formula & space group & case & method & remark & surface energy [J/m^2] \\
\hline
MgNiSi (magnesium nickel silicide) & Pnma & (010)-oriented surface, thickness t = 9.9 Å & hybrid DFT (HSE06) & doubtful: it includes the strain energy of another functional's geometry & 1.5 \\